First-principles data

We ran r2SCAN on a Ga atom (bonded to 5 O; 2.52 Å from the defect) at interstitial H (charge -1; as H on metal; nearest metals Ga at 1.6 Å, Ga at 2.1 Å, Ga at 2.5 Å, Ga at 3.0 Å and Ga at 3.7 Å) in amorphous Ga-Zn oxide (Ga:Zn = 5:1) (remark: not checked against measurements; a learned potential made the glass; usually not the lowest form at this charge; includes a lasting rearrangement of the glass; without the cell's charged background, about 0.2 eV higher per unit of positive charge; with the core hole its sign may differ) and found that its Ga 1s XPS binding energy shift (initial-state approximation) referenced to the mean of all Ga sites in the defect-free film is -0.76 eV and its Ga 1s binding energy shift in the initial-state approximation, relative to the same atom without the defect is 0.07 eV.
When a Ga atom (bonded to 3 O and 1 H; to 4 O without the defect; 1.77 Å from the defect) at an O vacancy holding one H (charge +1; as H on metal; the missing O was bonded to 3 Ga; nearest metals Ga at 1.8 Å, Ga at 2.0 Å, Ga at 2.5 Å, Ga at 3.4 Å and In at 3.6 Å) in a-InGaZnO (In:Ga:Zn = 1:4:1) is calculated with r2SCAN (remark: not checked against measurements; a learned potential made the glass; without the cell's charged background, about 0.2 eV higher per unit of positive charge; with the core hole its sign may differ), the Ga 1s XPS binding energy shift (initial-state approximation) referenced to the mean of all Ga sites in the defect-free film is 0.56 eV and the Ga 1s binding energy shift in the initial-state approximation, relative to the same atom without the defect is 0.68 eV.
We ran r2SCAN on a Ga atom (bonded to 4 O; 3.22 Å from the defect) at an O vacancy holding one H (charge -1; as H on metal; the missing O was bonded to 1 In and 2 Ga; nearest metals Ga at 1.9 Å, Ga at 1.9 Å, Zn at 3.0 Å, Ga at 3.1 Å and Ga at 3.2 Å) in a-InGaZnO (In:Ga:Zn = 1:2:1) (remark: not checked against measurements; a learned potential made the glass; it may ionize in a larger cell; metals trap two of the electrons, and in HSE06 such forms are almost never as stable as charge +1; includes a lasting rearrangement of the glass; without the cell's charged background, about 0.2 eV higher per unit of positive charge; with the core hole its sign may differ) and found that its Ga 1s XPS binding energy shift (initial-state approximation) referenced to the mean of all Ga sites in the defect-free film is 0.56 eV and its Ga 1s binding energy shift in the initial-state approximation, relative to the same atom without the defect is -0.05 eV.
We ran r2SCAN on a Ga atom (bonded to 4 O; 3.62 Å from the defect) at an O vacancy (charge 0; the missing O was bonded to 2 Ga and 1 Zn; nearest metals Ga at 1.2 Å, Ga at 1.5 Å, Zn at 2.7 Å, Ga at 3.5 Å and Zn at 3.6 Å) in amorphous Ga-Zn oxide (Ga:Zn = 2:1) (remark: not checked against measurements; a learned potential made the glass; includes a lasting rearrangement of the glass; with the core hole its sign may differ) and found that its Ga 1s XPS binding energy shift (initial-state approximation) referenced to the mean of all Ga sites in the defect-free film is -0.20 eV and its Ga 1s binding energy shift in the initial-state approximation, relative to the same atom without the defect is 0.18 eV.
We ran r2SCAN on a Ga atom (bonded to 5 O; 3.96 Å from the defect) at interstitial H (charge -1; as a hydroxyl; nearest metals Ga at 2.4 Å, Ga at 2.6 Å, Ga at 2.6 Å, In at 2.7 Å and In at 3.4 Å) in a-InGaO (In:Ga = 1:1) (remark: not checked against measurements; a learned potential made the glass; metals trap two of the electrons, and in HSE06 such forms are almost never as stable as charge +1; without the cell's charged background, about 0.2 eV higher per unit of positive charge; with the core hole its sign may differ) and found that its Ga 1s XPS binding energy shift (initial-state approximation) referenced to the mean of all Ga sites in the defect-free film is -0.09 eV and its Ga 1s binding energy shift in the initial-state approximation, relative to the same atom without the defect is -0.01 eV.
When a Ga atom (bonded to 5 O; 2.86 Å from the defect) at an O vacancy (charge 0; the missing O was bonded to 2 In and 2 Ga; nearest metals In at 1.7 Å, Ga at 1.7 Å, In at 2.1 Å, Ga at 2.9 Å and Ga at 3.6 Å) in a-InGaO (In:Ga = 2:1) is calculated with r2SCAN (remark: not checked against measurements; a learned potential made the glass; includes a lasting rearrangement of the glass; with the core hole its sign may differ), the Ga 1s XPS binding energy shift (initial-state approximation) referenced to the mean of all Ga sites in the defect-free film is 0.06 eV and the Ga 1s binding energy shift in the initial-state approximation, relative to the same atom without the defect is -0.04 eV.
We ran r2SCAN on a Ga atom (bonded to 5 O; 2.49 Å from the defect) at interstitial H (charge -1; as a hydroxyl; nearest metals Ga at 2.5 Å, In at 2.7 Å, In at 2.9 Å, In at 2.9 Å and In at 3.0 Å) in a-InGaZnO (In:Ga:Zn = 3:2:1) (remark: not checked against measurements; a learned potential made the glass; it may ionize in a larger cell; metals trap two of the electrons, and in HSE06 such forms are almost never as stable as charge +1; includes a lasting rearrangement of the glass; without the cell's charged background, about 0.2 eV higher per unit of positive charge; with the core hole its sign may differ) and found that its Ga 1s XPS binding energy shift (initial-state approximation) referenced to the mean of all Ga sites in the defect-free film is 0.08 eV and its Ga 1s binding energy shift in the initial-state approximation, relative to the same atom without the defect is 0.19 eV.
When a Ga atom (bonded to 4 O; 3.75 Å from the defect) at an O vacancy holding one H (charge -1; as H on metal; the missing O was bonded to 2 Ga and 1 Zn; nearest metals Zn at 1.7 Å, Ga at 1.7 Å, Ga at 2.1 Å, Zn at 3.4 Å and Ga at 3.5 Å) in a-GaZnO (Ga:Zn = 1:1) is calculated with r2SCAN (remark: not checked against measurements; a learned potential made the glass; metals trap two of the electrons; without the cell's charged background, about 0.2 eV higher per unit of positive charge; with the core hole its sign may differ), the Ga 1s XPS binding energy shift (initial-state approximation) referenced to the mean of all Ga sites in the defect-free film is 0.43 eV and the Ga 1s binding energy shift in the initial-state approximation, relative to the same atom without the defect is -0.09 eV.
When a Ga atom (bonded to 4 O; 3.88 Å from the defect) at an O vacancy holding one H (charge +1; as H on metal; the missing O was bonded to 1 In and 2 Ga; nearest metals Ga at 1.8 Å, In at 2.3 Å, Ga at 3.0 Å, Ga at 3.6 Å and Ga at 3.7 Å) in a-InGaO (In:Ga = 1:5) is calculated with r2SCAN (remark: not checked against measurements; a learned potential made the glass; includes a lasting rearrangement of the glass; without the cell's charged background, about 0.2 eV higher per unit of positive charge; with the core hole its sign may differ), the Ga 1s XPS binding energy shift (initial-state approximation) referenced to the mean of all Ga sites in the defect-free film is -0.29 eV and the Ga 1s binding energy shift in the initial-state approximation, relative to the same atom without the defect is 0.20 eV.
When a Ga atom (bonded to 5 O; to 4 O without the defect; 3.17 Å from the defect) at an O vacancy (charge +2; the missing O was bonded to 1 Ga and 2 Zn; nearest metals Zn at 2.1 Å, Ga at 2.1 Å, Zn at 2.9 Å, In at 2.9 Å and Ga at 3.1 Å) in a-InGaZnO4 model prepared by cooling at 3 K/ps is calculated with r2SCAN (remark: not checked against measurements; a learned potential made the glass; includes a lasting rearrangement of the glass; without the cell's charged background, about 0.2 eV higher per unit of positive charge; with the core hole its sign may differ), the Ga 1s XPS binding energy shift (initial-state approximation) referenced to the mean of all Ga sites in the defect-free film is -0.30 eV and the Ga 1s binding energy shift in the initial-state approximation, relative to the same atom without the defect is -0.35 eV.
We ran r2SCAN on a Ga atom (neighbours O at 1.84, 1.99, 2.12 and 2.15 Å; H at 1.58 Å; nearest metal Ga at 2.94 Å; 1.58 Å from the defect) at an O vacancy holding one H (charge +1; as H on metal; the missing O was bonded to 3 Ga; nearest metals Ga at 1.9 Å, Ga at 2.3 Å, Ga at 2.7 Å, Ga at 2.9 Å and Ga at 2.9 Å) in amorphous In-Ga oxide (In:Ga = 1:2) (remark: not checked against measurements; a learned potential made the glass; without the cell's charged background, about 0.2 eV higher per unit of positive charge; with the core hole its sign may differ) and found that its Ga 1s XPS binding energy shift (initial-state approximation) referenced to the mean of all Ga sites in the defect-free film is 0.07 eV and its Ga 1s binding energy shift in the initial-state approximation, relative to the same atom without the defect is -0.04 eV.
When a Ga atom (bonded to 4 O; 2.43 Å from the defect) at interstitial H (charge -1; as a hydroxyl; nearest metals Ga at 2.4 Å, Ga at 2.6 Å, Ga at 3.0 Å, Ga at 3.4 Å and Ga at 3.4 Å) in non-crystalline Ga2O3 is calculated with r2SCAN (remark: not checked against measurements; a learned potential made the glass; metals trap two of the electrons; includes a lasting rearrangement of the glass; without the cell's charged background, about 0.2 eV higher per unit of positive charge; with the core hole its sign may differ), the Ga 1s XPS binding energy shift (initial-state approximation) referenced to the mean of all Ga sites in the defect-free film is 0.35 eV and the Ga 1s binding energy shift in the initial-state approximation, relative to the same atom without the defect is -0.08 eV.
When a Ga atom (neighbours O at 1.80, 1.85 and 1.89 Å; H at 1.64 Å; nearest metal In at 3.36 Å; 1.64 Å from the defect) at interstitial H (charge -1; as H on metal; nearest metals Ga at 1.6 Å, In at 2.0 Å, In at 3.1 Å, In at 3.3 Å and In at 3.4 Å) in amorphous In-Ga-Zn oxide (In:Ga:Zn = 4:1:1) is calculated with r2SCAN (remark: not checked against measurements; a learned potential made the glass; usually not the lowest form at this charge; includes a lasting rearrangement of the glass; without the cell's charged background, about 0.2 eV higher per unit of positive charge; with the core hole its sign may differ), the Ga 1s XPS binding energy shift (initial-state approximation) referenced to the mean of all Ga sites in the defect-free film is 0.23 eV and the Ga 1s binding energy shift in the initial-state approximation, relative to the same atom without the defect is 0.18 eV.
We ran r2SCAN on a Ga atom (bonded to 4 O; 2.72 Å from the defect) at an O vacancy (charge +2; the missing O was bonded to 1 Ga and 2 Zn; nearest metals Zn at 2.2 Å, Zn at 2.3 Å, Ga at 2.7 Å, Ga at 3.1 Å and Zn at 3.3 Å) in a-GaZnO (Ga:Zn = 1:5) (remark: not checked against measurements; a learned potential made the glass; includes a lasting rearrangement of the glass; without the cell's charged background, about 0.2 eV higher per unit of positive charge; with the core hole its sign may differ) and found that its Ga 1s XPS binding energy shift (initial-state approximation) referenced to the mean of all Ga sites in the defect-free film is -0.02 eV and its Ga 1s binding energy shift in the initial-state approximation, relative to the same atom without the defect is 0.10 eV.
When a Ga atom (bonded to 4 O; 3.68 Å from the defect) at an O vacancy holding one H (charge +1; as H on metal; the missing O was bonded to 1 Ga and 2 Zn; nearest metals Zn at 1.8 Å, Ga at 1.8 Å, Ga at 2.8 Å, Zn at 2.9 Å and Zn at 3.4 Å) in a-InGaZnO (In:Ga:Zn = 1:3:6) is calculated with r2SCAN (remark: not checked against measurements; a learned potential made the glass; without the cell's charged background, about 0.2 eV higher per unit of positive charge; with the core hole its sign may differ), the Ga 1s XPS binding energy shift (initial-state approximation) referenced to the mean of all Ga sites in the defect-free film is 0.35 eV and the Ga 1s binding energy shift in the initial-state approximation, relative to the same atom without the defect is 0.00 eV.
We ran r2SCAN on a Ga atom (bonded to 5 O; 2.50 Å from the defect) at interstitial H (charge +1; as a hydroxyl; nearest metals Ga at 2.4 Å, Ga at 2.5 Å, Ga at 2.5 Å, Zn at 2.6 Å and In at 3.1 Å) in a-InGaZnO (In:Ga:Zn = 1:3:2) (remark: not checked against measurements; a learned potential made the glass; without the cell's charged background, about 0.2 eV higher per unit of positive charge; with the core hole its sign may differ) and found that its Ga 1s XPS binding energy shift (initial-state approximation) referenced to the mean of all Ga sites in the defect-free film is 0.40 eV and its Ga 1s binding energy shift in the initial-state approximation, relative to the same atom without the defect is 0.47 eV.